Calculated properties

AlN, Si_Al-V_N complex, q = -1, S = 1/2, approximate Cs symmetry | r2SCAN on HSE06 geometries | net spin on all the Al atoms: 0.63 electrons | net spin on all the N atoms: 0.29 electrons | net spin on all the Si atoms: 0.08 electrons